compound & system & method & remark & result \\
\hline
low-density amorphous structure of InGaZnO4 at 4.75 grams per cubic centimetre & Zn atom (neighbours O at 1.85, 1.89 and 1.90 Å; nearest metal Ga at 2.88 Å; 2.46 Å from the defect) at an O vacancy (charge +2; the missing O was bonded to 1 In, 1 Ga and 1 Zn; nearest metals In at 2.4 Å, Zn at 2.5 Å, Ga at 3.0 Å, Ga at 3.4 Å and Zn at 3.8 Å) & HSE06 ΔSCF on r2SCAN geometries & not checked against measurements; a learned potential made the glass; includes a lasting rearrangement of the glass; without the cell's charged background, about 0.2 eV higher per unit of positive charge & Zn 2p core-level binding energy shift relative to the Zn average in the defect-free film -0.04 eV \\
simulation model 2 of a non-crystalline SiO2 layer over non-crystalline InGaZnO4 & Zn atom (bonded to 4 O at 1.97 to 2.06 Å; 2.5 Å from the defect's centre; 2.1 Å into the amorphous InGaZnO4 from the interface) at interstitial H (charge +1; 0.1 Å into the amorphous InGaZnO4 from the interface) in a stack & PBEsol ΔSCF on HSE06 geometries & atoms' shifts narrowly missed their lab check; one small model of the interface & Zn 2p chemical shift from the average binding energy in the bulk-like region of the amorphous InGaZnO4 in the absence of the defect 1.27 eV; initial-state term of the Zn 2p XPS chemical shift, measured from the mean peak position within the amorphous InGaZnO4 layer of the model without the defect 1.07 eV; Zn 2p CLS, screening part (ref. mean line inside defect-free a-InGaZnO4) 0.20 eV \\